When Ta substituting for Sn in A15 Mo3Sn [Pm-3n] (1 in 8) is calculated with HISS, the density of states within about 0.4 eV of the Fermi level is 0.442 states/eV per atom.
When a silicon substitutional on molybdenum in wolframite-type nickel(II) molybdate [P2/c] (1-in-4 replacement) is calculated with r2SCAN meta-GGA (remark: not the ground state), the lattice constant a is 4.457 Å, the lattice constant b is 5.496 Å, the lattice constant c is 4.825 Å, the mean distance from the doped site to its 6 nearest neighbours is 1.834 Å and the change in volume per atom is -6.085 %.
We ran optB88-vdW on the (100) face of Nb8Mn [I4/mmm] (thickness t = 4.8 Å) and found that its calculated band gap is 0.00 eV.
When the (100) face of ZrPS [P4/nmm] (thickness t = 3.6 Å) is calculated with MACE-MPA-0 (machine-learned potential), the surface energy is 0.54 J/m2.